Simulation summary

crystal	symmetry	method	shear modulus [GPa]	Young's modulus [GPa]
LaAlO3	R-3	r2SCAN	48	130